Simulation summary

| compound | space group | functional | result | lab value |
|---|---|---|---|---|
| NaCa4(BO3)3 | Ama2 | r²SCAN | ρ_calc 3.09 g/cc; decomposition energy (negative if stable) 3 meV per atom; E_coh per atom 6.16 eV atom⁻¹ | density = 3.056 g/cm³ (polycrystal, X-ray density, powder X-ray diffraction) |
| Mg3N2 | P-3m1 | r²SCAN | ρ_calc 2.91 g/cc | Mg3N2 (cubic, Ia-3): density = 2.71 g/cm³ (298 K) |